First-principles data

An O atom (neighbours Ga at 1.77 Å (which has 4 O), Ga at 1.78 Å (4 O); 2.84 Å from the defect) at an O vacancy (charge +2; the missing O was bonded to 3 Ga; nearest metals Ga at 2.2 Å, Ga at 2.4 Å, Ga at 2.5 Å, Ga at 2.5 Å and Ga at 2.8 Å) in amorphous oxide of Ga and Zn in the atomic ratio 5:1 (spectrum broadened by 1 eV, photon energies calibrated using the experimental ZnO peak) was studied in LAK with a full core hole on r²SCAN geometries (remark: such values missed their lab check; a learned potential made the glass; includes a lasting rearrangement of the glass), where its peak energy of the O K-edge absorption (5th of 5 peaks) equals 545.5 eV.